Computed values

Calculations on AuBe4Cu [No. 216] with DFT-r2SCAN yield an energy of formation of -0.18 eV/atom.